Calculations on an In atom (bonded to 6 O; 3.77 Å from the defect) at an O vacancy (charge 0; the missing O was bonded to 1 In, 1 Ga and 2 Zn; nearest metals In at 1.7 Å, Ga at 1.7 Å, Zn at 2.4 Å, Zn at 2.8 Å and In at 3.6 Å) in amorphous InGaZnO$_4$ with r2SCAN (remark: such values missed their lab check, which had only other elements; a learned potential made the glass) yield a ¹¹⁵In nuclear quadrupole coupling constant (C_Q) of -175 MHz and an asymmetry parameter η of the electric field gradient tensor of 0.15.